Calculated properties

r2SCAN+U predicts that Ba2Ni7F18 (space group P-1) has an electron density-of-states effective mass of 13 m_0, a Nc at room temperature of 1.2e+21 per cm³, a ΔE to next CB (same spin) of 0.03 eV, an energy offset to the CBM of the other spin channel of 0.27 eV, a hole eff. mass of 18 m_0 and a DOS effective mass m*_DOS (holes) of 12 m_0. r2SCAN+U+rVV10 predicts that cobalt(IV) oxide (CoO2) (space group C2/m) has a number of electrons in occupied 3d states per Co atom of 6.9, a VBM-referenced center of mass of the occupied Co 3d partial DOS of -3.56 eV, a number of electrons in occupied 2p states per O atom of 4.8 and a VBM-referenced center of mass of the occupied O 2p partial DOS of -3.03 eV. HSE06 gives La4SiTe2Se (space group P2/m) a calculated Eg (with SOC) of 0.00 eV. r²SCAN predicts that ErCuPb (space group P63mc) has a K0 of 80 GPa. r²SCAN gives Ca2NiRhSn2 (space group Pmc21) a D(EF) of 0.49 per eV per atom. r2SCAN+rVV10 gives C12H7Cl2NO6 (space group Pc) an average partial charge on carbon by Bader partitioning of 0.54 e, an average partial charge on hydrogen by Bader partitioning of 0.36 e, an average partial charge on oxygen by Bader partitioning of -1.21 e, an average partial charge on nitrogen by Bader partitioning of -1.37 e and an average partial charge on chlorine by Bader partitioning of -0.22 e. r2SCAN+U predicts that ZnCr2O(PO4)2 (space group Pnma) has a magnetization of 0.45 T. r²SCAN gives Sc4RuGa (space group P4/mmm) a worst-axis resistivity scaling figure of merit ρ0 × λ of 117 ×10⁻¹⁶ Ω m². r²SCAN predicts that Y3Pd7As4 (space group C2/m) has an optical reflectivity R at 450 nm of 44 %, an optical reflectivity R at 550 nm of 44 %, an optical reflectivity R at 633 nm of 44 % and an optical reflectivity R at 650 nm of 44 %. r2SCAN+rVV10 predicts that Ag2TeSe2S (space group Cc) has an effective mass of conduction electrons along a direction inclined 15° to the reciprocal lattice vector a* of 0.28 m_0, a me*[010] of 0.38 m_0 and an electron m* at 15° relative to the c axis of 1.1 m_0. r²SCAN predicts that Mg2Pt3Ge (space group P63/mmc) has a 5d-projected local density of states at the Fermi level per eV per platinum atom of 0.21, a 4s-projected local density of states at the Fermi level per eV per germanium atom of 0.064 and a 4p-projected local density of states at the Fermi level per eV per germanium atom of 0.52. HSE06 predicts that Ag2UBr6 (space group R-3) has a size of the largest magnetic moment inside any uranium atomic sphere of 1.95 Bohr magnetons. r2SCAN shifted to the HSE06 gap gives Tl3WO3F3 (space group R3) an index of refraction at 589 nm for light polarized perpendicular to the c-axis of 2.12 and a refractive index along the c axis at 589 nm of 2.01. HSE06 predicts that BaIn(BO3)F2 (space group P63/m) has a calculated lowest direct bandgap of 6.03 eV and a calculated Eg (with SOC) of 5.54 eV. HSE06 predicts that CsAu(SeO4)2 (space group C2/m) has a calculated lowest direct bandgap of 3.19 eV, a calculated Eg (with SOC) of 3.27 eV and a calculated direct gap Eg,dir with spin-orbit coupling included of 3.27 eV. r²SCAN gives YMgGa3 (space group Cmcm) an Im ε_inter at ħω = 0.5 eV of 40, an Im ε_inter at ħω = 0.75 eV of 20, an Im ε_inter at ħω = 1 eV of 19, an Im ε_inter at ħω = 1.25 eV of 19, an Im ε_inter at ħω = 1.5 eV of 18 and an Im ε_inter at ħω = 2 eV of 20. r2SCAN+rVV10 shifted to the HSE06 gap predicts that C17H16Cl2N2 (space group P-1) has a direct optical absorption onset E_onset at 1 μm⁻¹ of 4.06 eV, a calculated onset energy in excess of the band gap Eg of 0.07 eV, a direct optical absorption onset E_onset at 10 μm⁻¹ of 4.06 eV, a 589 nm absorption coefficient due to k-conserving transitions of 0.00 per μm and an ideal PCE at 0.5 μm absorber thickness (direct transitions only) of 0.0 %. r²SCAN gives VNiRhZn (space group P4mm) an electric field gradient Vzz at V of 1.92 ×10²¹ V/m², a quadrupole asymmetry parameter for vanadium of 0.00, a magnitude of e²qQ/h at the V site of 2.42 MHz, a highest ν_NQR(V) of 0.518 MHz, an electric field gradient Vzz at Ni of -1.28 ×10²¹ V/m² and a quadrupole asymmetry parameter for nickel of 0.00. r2SCAN+rVV10 gives SrH4P2O6 (space group P-1) a calculated volume deformation potential of the minimum direct band gap of -0.69 eV and a bulk modulus of 28.3 GPa. r2SCAN+rVV10 predicts that C5H15Cl2NPW (space group P-1) has a number of electrons in occupied 2p states per N atom of 3.9, a VBM-referenced center of mass of the occupied N 2p partial DOS of -4.64 eV, a number of electrons in occupied 1s states per H atom of 0.6, a VBM-referenced center of mass of the occupied H 1s partial DOS of -5.45 eV, a number of electrons in occupied 5d states per W atom of 4.4 and a VBM-referenced center of mass of the occupied W 5d partial DOS of -1.90 eV. r2SCAN shifted to the HSE06 gap gives Ca4SbAsO (space group I4mm) a refractive index extrapolated to infinite wavelength of 2.66, a high-frequency dielectric constant ε∞ of 7.09, a real part of the complex refractive index at 589 nm of 3.16, a Δn(λ → ∞) of 0.052, an optical birefringence at 589 nm of 0.324 and a direct optical absorption onset E_onset at 1 μm⁻¹ of 2.05 eV. r²SCAN predicts that YbOs2P2 (space group I4/mmm) has an Im ε_inter at ħω = 3 eV of 12 and an Im ε_inter at ħω = 5 eV of 9.8. r²SCAN gives CoNiPt2 (space group P4/mmm) a distance between the nearest cobalt and platinum atoms of 2.64 Å and a distance between the nearest nickel and platinum atoms of 2.64 Å. r2SCAN+rVV10 predicts that Ba2SeF2 (space group Fddd) has an electron density-of-states effective mass of 0.87 m_0, a Nc at room temperature of 2e+19 per cm³, an energy offset of the second conduction band from the first of 0.45 eV, a hole eff. mass of 1.2 m_0, a DOS effective mass m*_DOS (holes) of 2.7 m_0 and an effective density of states for holes at room temperature of 1.1e+20 per cm³. r²SCAN gives Y2TaRh4Ge3 (space group P-4m2) a number of electrons in occupied 4d states per Y atom of 1.9, an Y 4d-band center vs. EF (occupied states) of -2.57 eV, a number of electrons in occupied 5d states per Ta atom of 3.9, a Ta 5d-band center vs. EF (occupied states) of -2.86 eV, a number of electrons in occupied 4d states per Rh atom of 8.3 and a Rh 4d-band center vs. EF (occupied states) of -3.11 eV. r2SCAN+rVV10 predicts that Cs2Tb2NpSe6 (space group C2/m) has a heat of formation of -1.94 eV per atom. r²SCAN gives Cu3MnSe2S2 (space group C2) a D(EF) of 0.53 per eV per atom. r²SCAN gives YTiIr2Al (space group I-4m2) a second-order elastic constant C11 of 177 GPa, a second-order elastic constant C12 of 134 GPa, a second-order elastic constant C13 of 137 GPa, a second-order elastic constant C33 of 233 GPa, a second-order elastic constant C44 of 17.6 GPa and a second-order elastic constant C66 of 52.0 GPa. r²SCAN predicts that LaFeAl (space group C2/m) has a second-order elastic constant C11 of 92.8 GPa, a second-order elastic constant C12 of 54.3 GPa, a second-order elastic constant C13 of 22.0 GPa, a second-order elastic constant C22 of 122 GPa, a second-order elastic constant C23 of 39.8 GPa and a second-order elastic constant C33 of 83.1 GPa. r2SCAN+rVV10 gives TlCu2Br8 (space group P-1) an average partial charge on thallium by Bader partitioning of 1.12 e, an average partial charge on copper by Bader partitioning of 0.78 e and an average partial charge on bromine by Bader partitioning of -0.33 e. r²SCAN predicts that LaCrSi3 (space group P63/mmc) has a total magnetic moment per atom of 0.36 μ_B/atom. r2SCAN+SOC predicts that Na3I2Br (space group I4/mmm) has a valence-band spin splitting Δv of 0.00 meV, a spin-splitting parameter α of the valence band of 0.00 eV Å, a spin-splitting energy ΔE (CB) of 0.00 meV and a SOC-induced spin-splitting parameter α (conduction band) of 0.00 eV Å.